Simulation summary

ThSi2-type YSi2 (I41/amd), Ag substituting for Y, 10% Ag | r²SCAN+D3(BJ)-ATM | near-Fermi-level density of states (DOS, window half-width ≈ 0.4 eV): 0.412 states/eV per atom
AuPt3Sr2Ge4 (P-4m2, No. 115) | HISS | near-Fermi-level density of states (DOS, window half-width ≈ 0.4 eV): 0.322 states/eV per atom